VCoIrZn (F-43m, #216) by r²SCAN + SOC => μ_orb of Co (spins ∥ c) 0.043 Bohr magnetons, μ_orb of Ir (spins ∥ c) 0.028 Bohr magnetons, m_orb(Co) for M ∥ a 0.035 Bohr magnetons, m_orb(Ir) for M ∥ a 0.013 Bohr magnetons
Mn₂RhTe₆ (P-31m, #162) by r²SCAN + SOC => μ_orb of Mn (spins ∥ c) 0.062 Bohr magnetons, μ_orb of Te (spins ∥ c) 0.030 Bohr magnetons, Te orbital moment for magnetization along [1 −1 0] 0.026 Bohr magnetons
Co₂Ir (Pnma, #62) by r²SCAN + SOC => μ_orb of Ir (spins ∥ c) 0.115 Bohr magnetons, m_orb(Ir) for M ∥ a 0.126 Bohr magnetons
MnPd₄Cu₂Te (R-3m, #166) by r²SCAN + SOC => μ_orb of Mn (spins ∥ c) 0.013 Bohr magnetons, m_orb(Mn) for M ∥ a 0.015 Bohr magnetons
Mn₂Co₅SiB₂ (P4/mbm, #127) by r²SCAN + SOC => μ_orb of Mn (spins ∥ c) 0.012 Bohr magnetons, m_orb(Mn) for M ∥ a 0.015 Bohr magnetons
TiVFeRu (P4mm, #99) by r²SCAN + SOC => μ_orb of Ti (spins ∥ c) -0.011 Bohr magnetons, μ_orb of Fe (spins ∥ c) 0.033 Bohr magnetons, μ_orb of Ru (spins ∥ c) 0.011 Bohr magnetons, m_orb(Ti) for M ∥ a -0.013 Bohr magnetons
ZrFe4Si2 (Pnnm) by r²SCAN + SOC => m_orb(Zr) for M ∥ a -0.013 Bohr magnetons, μ_orb of Zr (spins ∥ c) -0.017 Bohr magnetons
NiPt3Cu4 (Immm) by r²SCAN + SOC => Ni orbital moment for magnetization along the b axis -0.004 Bohr magnetons, m_orb(Ni) for M ∥ [1 0 −0.39] 0.026 Bohr magnetons
MnRh5Pt2 (I4/mmm) by r²SCAN + SOC => m_orb(Mn) for M ∥ [0 1 −0.17] 0.019 Bohr magnetons, m_orb(Mn) for M ∥ a 0.022 Bohr magnetons
YCrFe₁₁ (Imm2, #44) by r²SCAN + SOC => μ_orb of Y (spins ∥ c) -0.007 Bohr magnetons, μ_orb of Cr (spins ∥ c) -0.023 Bohr magnetons, m_orb(Y) for M ∥ a -0.006 Bohr magnetons
zeta-FeZn₁₃ by r²SCAN + SOC => Fe orbital moment for magnetization along the b axis 0.050 Bohr magnetons, m_orb(Fe) for M ∥ [−0.22 0 1] 0.054 Bohr magnetons
Ni₁₄PtAl (Amm2, #38) by r²SCAN + SOC => μ_orb of Al (spins ∥ c) -0.003 Bohr magnetons, m_orb(Al) for M ∥ a 0.000 Bohr magnetons
Li₆MnBr₈ (Fm-3m, #225) by r²SCAN + SOC => μ_orb of Mn (spins ∥ c) 0.013 Bohr magnetons, m_orb(Mn) for M ∥ a 0.013 Bohr magnetons
V₄CrRu₅ (P4/mmm, #123) by r²SCAN + SOC => μ_orb of Cr (spins ∥ c) -0.010 Bohr magnetons, m_orb(Cr) for M ∥ a -0.001 Bohr magnetons
CaCo₂Zn (R3m, #160) by r²SCAN + SOC => μ_orb of Ca (spins ∥ c) 0.000 Bohr magnetons, μ_orb of Zn (spins ∥ c) -0.003 Bohr magnetons, m_orb(Ca) for M ∥ a -0.004 Bohr magnetons, m_orb(Zn) for M ∥ a -0.001 Bohr magnetons
potassium manganese fluoride (KMnF₃) (Imma, #74) by r²SCAN + SOC => μ_orb of Mn (spins ∥ c) 0.002 Bohr magnetons, m_orb(Mn) for M ∥ a 0.002 Bohr magnetons
V4Mn2Fe3 (P-3m1) by r²SCAN + SOC => μ_orb of Mn (spins ∥ c) 0.012 Bohr magnetons, m_orb(Mn) for M ∥ a 0.013 Bohr magnetons
ScZrNi₁₀ (Pmmm, #47) by r²SCAN + SOC => μ_orb of Zr (spins ∥ c) -0.006 Bohr magnetons
Fe2Pd8Al (C2/m) by r²SCAN + SOC => Fe orbital moment for magnetization along the b axis 0.055 Bohr magnetons, m_orb(Fe) for M ∥ [0.20 0 1] 0.062 Bohr magnetons
Ba3EuI8 (I4/mmm) by r²SCAN + SOC => μ_orb of Eu (spins ∥ c) 0.002 Bohr magnetons, m_orb(Eu) for M ∥ a 0.002 Bohr magnetons
Rb₂BaFeO₄ (I-4, #82) by r²SCAN + SOC => m_orb(Fe) for M ∥ [0 −0.02 1] -0.007 Bohr magnetons, m_orb(Fe) for M ∥ [1 0.03 0] 0.015 Bohr magnetons, m_orb(O) for M ∥ [1 0.03 0] 0.002 Bohr magnetons
MnFe₂ (Immm, #71) by r²SCAN + SOC => m_orb(Mn) for M ∥ a 0.010 Bohr magnetons, m_orb(Fe) for M ∥ a 0.049 Bohr magnetons, μ_orb of Mn (spins ∥ c) 0.007 Bohr magnetons, μ_orb of Fe (spins ∥ c) 0.049 Bohr magnetons
ThCo₂Si₂ (I4/mmm, #139) by r²SCAN + SOC => μ_orb of Si (spins ∥ c) -0.001 Bohr magnetons, m_orb(Th) for M ∥ a -0.013 Bohr magnetons, m_orb(Si) for M ∥ a -0.002 Bohr magnetons
La2Co2P2N (C2/m) by r²SCAN + SOC => m_orb(La) for M ∥ [−0.85 0 1] 0.003 Bohr magnetons, m_orb(Co) for M ∥ [−0.85 0 1] 0.048 Bohr magnetons, m_orb(P) for M ∥ [−0.85 0 1] 0.001 Bohr magnetons, m_orb(N) for M ∥ [−0.85 0 1] -0.001 Bohr magnetons, La orbital moment for magnetization along the b axis 0.007 Bohr magnetons, Co orbital moment for magnetization along the b axis 0.055 Bohr magnetons